Computed values

formula	symmetry	case	experimental value	functional	remark	result
Ni2PAs	C2/m	neutral As-on-P antisite, 32-atom cell	-	DFT (PBEsol)	-	mean outward shift of the defect site's first shell of neighbours 0.114 Å; largest shift of a host atom 0.187 Å
W$_3$MoSe$_7$Te	Cm	substitutional tantalum on the tungsten site (Ta$_{W}$) (site 1 of 3), 1-in-6 replacement	-	rev-vdW-DF2	doubtful: it includes the strain energy of another functional's geometry	substitution energy -0.57 eV
(110) Ca$_2$Ti$_2$MnO$_8$ surface	C2/m	15.6 Å thick	-	B3LYP	-	ionization potential 7.08 eV
AgZn$_2$InSe$_4$	P1	substitutional magnesium on the indium site (Mg$_{In}$), 1-in-4 replacement	-	DFT (PBE)	-	lattice constant a 4.118 Å; lattice constant b 7.270 Å; lattice constant c 7.312 Å; mean distance from the doped site to its 4 nearest neighbours 2.574 Å; change in volume per atom -1.149 %
FeAsTe$_3$	-	atomically thin sheet	-	DFT (PBE)	-	theoretical band gap 0.00 eV
2H-tungsten ditelluride	-	atomically thin sheet, 2L	-	DFT (PBE)	-	electron affinity 3.59 eV
cuprostibite (dicopper antimonide)	-	substitutional bismuth on the antimony site (Bi$_{Sb}$), 1-in-8 replacement	-	DFT (PBE)	-	lattice constant a 4.045 Å; lattice constant c 6.187 Å; mean distance from the doped site to its 9 nearest neighbours 2.862 Å; change in volume per atom 1.244 %
SnSi2N4	P21/m	-	-	HSE06@PBE	-	theoretical smallest direct gap 3.779 eV
anatase-type ZrO2	I41/amd	(001) surface, 13.3 Å film	ZrO2 (phase not stated): electron affinity = 2.4 eV	optB88-vdW	-	electron affinity 2.94 eV
NaO4I	C2/c	N substituting for O, 1 in 16	-	DFT (PBEsol)	doubtful: it relaxed to a cell whose proportions differ from the given one's by over 8%	net spin moment of the cell 1 μB; largest spin moment on one atom 0.557 μB
CsCl-type IrGa	Pm-3m	(110) surface, 6.5 Å film	-	DFT (PBE)	-	mean distance to the nearest neighbour 2.602 Å; distance between the film's outermost nuclei 4.615 Å; shortest distance between two atoms 2.544 Å
ordered AlP$_{0.25}$As$_{0.75}$	Amm2	-	-	DFT-LDA	-	volume 21.7 Å³ per atom
rock-salt lead telluride	-	neutral vacancy on the lead sublattice (V$_{Pb}$), 32-atom supercell	-	DFT (PBEsol)	doubtful	net spin moment of the cell 0.485 μB; largest spin moment on one atom 0.037 μB
indium	I4/mmm	substitutional magnesium (Mg$_{In}$), 1-in-27 replacement	-	DFT-LDA	-	density of states within about 0.4 eV of the Fermi level 0.447 states/eV per atom
ordered Ge$_{0.25}$Si$_{0.75}$O$_2$	C2	neutral fluorine interstitial (F$_{i}$), 24-atom supercell, elemental reference states	-	SevenNet-l3i5 (machine-learned potential)	-	defect formation energy 0.27 eV
(11-20) ordered Al$_{0.5}$Ga$_{0.5}$As surface	P3m1	8.0 Å thick	-	PBE+D3(BJ)	-	theoretical band gap 1.51 eV
boron arsenide	-	substitutional carbon on the arsenic site (C$_{As}$) in a sheet, 1-in-16 replacement	-	DFT (PBEsol)	-	lattice constant a 3.321 Å; height between the outermost atoms 0.000 Å; mean distance from the doped site to its 3 nearest neighbours 1.551 Å; change in area per atom -2.433 %
Mg$_2$H$_2$O$_3$	P-3m1	neutral vacancy on the hydrogen sublattice (V$_{H}$), 28-atom supercell	-	HSE06+D3(BJ)	-	theoretical widest gap near the Fermi level 3.969 eV; theoretical gap between filled and empty levels 1.934 eV; net spin moment of the cell 1 μB; largest spin moment on one atom 0.676 μB
shandite Co$_3$In$_2$S$_2$	-	neutral hydrogen interstitial (H$_{i}$), 28-atom supercell, elemental reference states	-	r2SCAN meta-GGA	-	defect formation energy 0.04 eV
Sc2InAlN4	Pmmm	neutral In-on-Sc antisite, 32-atom cell	-	revPBE	-	theoretical widest gap near the Fermi level 1.274 eV; theoretical gap between filled and empty levels 1.274 eV
(11-20) wurtzite magnesium telluride surface	-	11.5 Å thick	-	PET-OMAD-S+D3(BJ) (machine-learned potential)	-	surface energy 0.52 J/m²
hexagonal diamond Si	P63/mmc	(11-20) surface, 11.5 Å film, hydrogen-capped	bulk Si (phase not stated): smallest direct gap = 3.4 eV (4.2 K, at the Γ point)	r2SCAN meta-GGA	-	theoretical smallest direct gap 1.618 eV
(11-20) Sn$_2$GeSeTe$_2$ surface	P3m1	4.3 Å thick	-	MACE-MPA-0 (machine-learned potential)	-	surface energy 0.14 J/m²
Y$_2$PtZn	P4/mmm	substitutional gallium on the zinc site (Ga$_{Zn}$), 10% Ga-doped	-	DFT (PBEsol)	-	density of states within about 0.4 eV of the Fermi level 0.597 states/eV per atom